Crystal  Symmetry  Case  experiment  Theory  ΔH_f [eV atom⁻¹]
Cs2Cu2HgSeS2  Pmma  -  -  r²SCAN+rVV10  -0.65
CrSi2N4  P63/mmc  -  -  r²SCAN+rVV10  -1.03
MgKAs  P4/nmm  -  -  r²SCAN+rVV10  -0.85
CaPt3  Pm-3m  -  -  r2SCAN meta-GGA  -0.63
Ir8Ta5Ti3Li3Si8  Amm2  -  -  r2SCAN meta-GGA  -0.86
Sc4MgAs4Te  P4/nmm  -  -  r²SCAN+rVV10  -1.45
Cs2Cu2TiGeO6  P21/m  -  -  r2SCAN meta-GGA  -1.86
CuAgO2  P63/mmc  spin-paired calculation  -  r2SCAN meta-GGA  -0.41
Sc2Y3Ge3  P63/mcm  -  -  revTPSS  -0.95
RhSc2  I4/mmm  -  -  r2SCAN meta-GGA  -0.67
K6MgTa2P6O24  P-3  -  -  r²SCAN+rVV10  -2.68
Co2Ti2GeTe  Pmc21  -  -  r2SCAN meta-GGA  -0.41
CaFr2At4  I4/mmm  -  -  r²SCAN+rVV10  -1.55
aluminum  P4132  -  -  r2SCAN meta-GGA  0.08
K3VSe4  P212121  -  -  r²SCAN+rVV10  -1.20
ZnCu2Pt  P4/mmm  -  -  r²SCAN+rVV10  -0.33
Al4ThC4  I4/m  -  -  r²SCANh  -0.35
Mg10C9N18Cl2  P-3m1  -  -  r²SCAN+rVV10  -0.89
Li3LaN2  Ia-3  -  -  PBE0  -0.73
RbSi6C6H12I  P21/m  -  -  r2SCAN meta-GGA  -0.27
VTi3C4  Pm-3m  -  -  r2SCAN meta-GGA  -0.83
PdCrP  P-62m  -  -  DFT (PBEsol)  -0.37
dhcp lanthanum  -  -  -  r²SCAN+rVV10  0.00
tetragonal palladium(II) sulfide  -  -  formation enthalpy -75 kJ/mol  r²SCANh  -0.52